Simulation summary

crystal & system & theory & DOS within ~0.2 eV of EF [states/eV per atom] \\
\hline
Ba3Ag2Sn2 & film with its surfaces parallel to the (001) planes, ~8 Å thick, indexed on the ordered crystal's axes, outermost Sn replaced by Pb & HSEsol & 0.726 \\